First-principles data

Compound, Symmetry, Case, Theory, Remark, Result, experiment
CoPtNi3, R3m, "(11-20) surface, 5.1 Å film", HSE06 hybrid DFT, doubtful: it includes the strain energy of another functional's geometry, surface energy 1.79 J/m², -
trigonal Nb2 S5 Te3 W2, P3m1, "neutral Te_S defect (site 5 of 5), 36-atom cell", DFT-LDA, -, density of states within about 0.4 eV of the Fermi level 0.474 states/eV per atom, -
orthorhombic As1 Sc5 Se4, Immm, "(100) surface, 7.6 Å film", MGGAC, -, work function 3.40 eV, -
Na6CdGe2, C2/m, "(010) surface, 5.2 Å film", r2SCAN meta-GGA, -, mean distance to the nearest neighbour 2.809 Å; distance between the film's outermost nuclei 3.058 Å; shortest distance between two atoms 2.564 Å, -
monoclinic Cu1 Ni2, C2/c, "(001) surface, 10.1 Å film", MACE-MPA-0 (machine-learned potential), -, surface energy 1.80 J/m², -
Ta2V3Mo, R-3m, -, PET-OMAD-S (machine-learned potential), -, bulk modulus 194 GPa, -
monoclinic Br1 I1 Sc1, P21/m, -, r²SCAN+D3(BJ), -, density of states within about 0.4 eV of the Fermi level 0.718 states/eV per atom; shear modulus (Hill average) 11.02 GPa; Young's modulus (Hill average) 27.96 GPa; Poisson's ratio (Hill average) 0.268, -
Ba3In2O5Se, P4/mmm, "Bi substituting for Se, 1 in 4", SOGGA, doubtful: it includes the strain energy of another functional's geometry, substitution energy 2.80 eV, -
La2Ag2SiSn, P3m1, -, WC, -, density of states within about 0.2 eV of the Fermi level 0.208 states/eV per atom, -
α-Li2O, -, -, DFT (PBEsol), -, formation energy -1.87 eV per atom, "formation enthalpy = -142.6 kcal/mol (anti-fluorite, 298 K)"
tetragonal Al4 Co1 Rh2, P4/mmm, "Ni_Rh defect (site 1 of 2), 1 in 8", PBEsol+SOC, -, "density of states within about 0.4 eV of the Fermi level 0.466 states/eV per atom; net spin moment of the cell 0.568 μB; largest spin moment on one atom 0.514 μB; largest orbital moment on one atom, in size 0.018 μB", -
tetragonal Pb3 S2 Se2 Sn1, P4/mmm, "(110) surface, 8.9 Å film", HSE06 hybrid DFT, -, electron affinity 3.40 eV, -
KPbIrH6, P3m1, -, HSE06 hybrid DFT, -, calculated widest gap near the Fermi level 2.760 eV; calculated gap between filled and empty levels 2.760 eV, -
rhombohedral Ni1 Pt1 Ru2, R3m, "(11-20) surface, 6.7 Å film", DFT (PBEsol), -, density of states within about 0.2 eV of the Fermi level 1.422 states/eV per atom, -
orthorhombic Al1 Ga4 La1, Cmcm, "(110) surface, 12.9 Å film", r2SCAN meta-GGA, -, work function 3.32 eV, -
SrHOCl, P63mc, "(11-20) surface, 8.2 Å film", HSE06 hybrid DFT, -, ionization energy 7.03 eV, -
tetragonal At4 Au2 Zn1, I-42m, "(101) surface, 17.1 Å film", r2SCAN meta-GGA, -, ionization energy 5.18 eV, -
In1 Sc1 Zr1, -, "(100) surface slab, about 8 Å thick, with Ga for the outermost In", TASK, -, work function 2.67 eV, -
RuCoGaGe, F-43m, "(110) surface, 8.3 Å film", r2SCAN meta-GGA, -, work function 4.86 eV, -
Ge1 P1, -, "As_P defect in a sheet, 1 in 18", DFT (PBEsol), -, substitution energy 0.03 eV, -
Y3NiIn3Si2, P31m, "neutral Ni-on-In antisite, 27-atom cell", r2SCAN meta-GGA, -, density of states within about 0.4 eV of the Fermi level 0.429 states/eV per atom, -
rhombohedral Co7 Ti6, R-3m, "(10-11) surface, 8.1 Å film", DFT (PBEsol), -, surface energy 2.82 J/m², -
orthorhombic O2 Zr1, Pca21, "Cu_Zr defect, 1 in 8", DFT (PBEsol), -, calculated widest gap near the Fermi level 3.042 eV; calculated gap between filled and empty levels 0.276 eV, undoped O2 Zr1 (phase not stated): band gap = 5.8 eV
tetragonal Ag1 Au1 Cl6 Fr2, I4/mmm, -, DFT (PBEsol), -, calculated smallest direct gap 0.651 eV, -
hexagonal Ga3 Nb2 Pt1, P63/mmc, "(10-10) surface, 13.4 Å film", r²SCAN+rVV10+SOC, -, work function 4.18 eV, -
tetragonal Al1 S8 Ta4, I-4m2, "neutral V_S defect (3-fold site), 26-atom cell, from the pure elements", r²SCAN+SOC, doubtful: it includes the strain energy of another functional's geometry, formation energy 3.77 eV, -
hexagonal Ag2 Mg3 Sr1, P6/mmm, "neutral N_i defect, 36-atom cell, from the pure elements", DFT-LDA, doubtful: it includes the strain energy of another functional's geometry, formation energy -1.67 eV, -
monoclinic Ge1 N1 O2, Pm, "neutral V_Ge defect (site 1 of 2), 32-atom cell", HSE06+D3(BJ), -, calculated gap between filled and empty levels 2.293 eV; net spin moment of the cell 4 μB; largest spin moment on one atom 0.974 μB, -
tetragonal Cr2 O8 Sc1 Y1, I-4m2, "(100) surface, 6.9 Å film", r2SCAN meta-GGA, -, ionization energy 5.46 eV, -
orthorhombic In1 N2 Sc1, Pmc21, "Ti_Sc defect, 1 in 8", r2SCAN meta-GGA, -, lattice constant a 3.542 Å; lattice constant b 6.087 Å; lattice constant c 5.525 Å; mean distance from the doped site to its 4 nearest neighbours 1.949 Å; change in volume per atom -0.275 %, -
monoclinic Hg4 Mg1 S1 Te4, Cm, -, DFT (PBEsol), -, calculated band gap 0.00 eV, -
rhombohedral H3 Li1 Mg1, R-3, -, r2SCAN meta-GGA, -, calculated widest gap near the Fermi level 4.519 eV; calculated gap between filled and empty levels 4.519 eV, -